{"formula": "CaMgAsCl", "sg": "R-3m", "xc": "r²SCAN+D4", "formation energy [eV/atom]": -1.74}
{"formula": "rhombohedral BaO6Se2Sr", "sg": "R-3", "case": "+1.5% uniaxial deformation along [1-100]", "xc": "HSE06+BSE", "binding energy of the lowest direct exciton [eV]": 1.294, "energy of the lowest bright exciton [eV]": 4.543, "refractive index at 589 nm with excitons": 1.895}